Simulation summary

crystal & symmetry & case & method & remark & Fermi contact term for ⁶⁹Ga [MHz] & anisotropic part (A∥ − a$_{iso}$)/2 of the ⁶⁹Ga hyperfine interaction [MHz] \\
\hline
monoclinic Ga$_{2}$O$_{3}$ & - & Li$_\text{Ga}$-V$_\text{O}$ complex, charge +1, spin 1/2, on the Ga site with 4 O at a mean 1.84 Å and the O site with 3 Ga at a mean 1.91 Å, about C1 symmetry, nucleus: Ga with 4 O at 1.83 to 1.86 Å, 3.32 Å from the atom with the most spin & HSE & the isotropic part lacks core polarization & -15.9 & 0.51 \\
GaAs & - & Mg$_\text{Ga}$-V$_\text{As}$ complex, charge +1, spin 1/2, about C3v symmetry, nucleus: Ga with 4 As at 2.45 to 2.46 Å, 7.8 Å from the atom with the most spin, mean of 6 alike & DD-PBE0 on HSE06 geometries & this charge is never the stable one; not fully relaxed; rough, as it's sensitive to the k-mesh; the isotropic part lacks core polarization & 13.9 & 0.44 \\
GaN & - & point defect Mn$_\text{Ga}$, charge +1, spin 3/2, about Cs symmetry, nucleus: Ga with 4 N at 1.93 to 2.00 Å, 3.2 Å from the atom with the most spin, mean of 2 alike & HSE & the isotropic part lacks core polarization & 21.9 & 1.48 \\
zinc-blende GaP & F-43m & Si on Ga's site next to a vacancy of P, charge +1, spin 1/2, about Cs symmetry, nucleus: Ga with 4 P at 2.36 to 2.37 Å, 7.66 Å from the atom with the most spin, mean of 2 alike & HSE & this charge is never the stable one; the isotropic part lacks core polarization & 35.5 & 2.70 \\
4H-SiC & P6$_{3}$mc, #186 & Cl$_\text{C}$-Ga$_\text{Si}$ complex, 4H polytype, charge +1, spin 1/2, on the hexagonal site of C and the hexagonal site of Si, about Cs symmetry, nucleus: Ga with 3 C at 1.93 Å and 1 Cl at 2.36 Å, part of the defect, 3.9 Å from the atom with the most spin & HSE & rough, as it's sensitive to the k-mesh; the isotropic part lacks core polarization & 4.71 & 0.13 \\